DFT results

Nb3Ni2 (I4/mmm, tetragonal) by r2SCAN => mean Bader basin volume (Nb) 16.0 Å³, mean Bader basin volume (Ni) 13.8 Å³
ordered Mg2Ge0.5Si0.5 (R-3m, rhombohedral) by r2SCAN => electrons per atom (filled shells, Ge 4s) 1.7, band centre from the valence band top (filled shells, Ge 4s) -8.57 eV, electrons per atom (filled shells, Ge 4p) 4.7, band centre from the valence band top (filled shells, Ge 4p) -2.27 eV, electrons per atom (filled shells, Si 3p) 4.6, band centre from the valence band top (filled shells, Si 3p) -2.30 eV
Y2MgFeC (P4/mmm) by r2SCAN => formation energy -0.20 eV per atom
Rb2SbBr6 (Fm-3m, cubic) by r²SCAN+rVV10 => colour CIELAB (L*) 40, colour CIELAB (a*) 7, colour CIELAB (b*) -7, colour CIELAB (C*) 10
C10H11CdNO8 (P-1, triclinic) by r²SCAN+rVV10 => mean Bader charge (N) -1.19 e, mean Bader charge (H) 0.38 e, mean Bader charge (Cd) 1.40 e, mean Bader charge (C) 0.57 e, mean Bader charge (O) -1.26 e
La2ZrIr4Ge3 (P-4m2, tetragonal) by r2SCAN => plasma frequency 3.02 eV, rms Fermi velocity 4.11 ×10⁵ m/s, resistivity times mean free path 23.1 ×10⁻¹⁶ Ω m², lowest plasma frequency 2.29 eV, highest plasma frequency 3.32 eV, resistivity times mean free path along best axis 19.0 ×10⁻¹⁶ Ω m²
C6H5BKN3 (P-1, triclinic) by r²SCAN+rVV10 => distance to the next valence band 0.00 eV
NH4BeCl3 (P1, triclinic) by r²SCAN+rVV10 => volume 13.6 Å³ per atom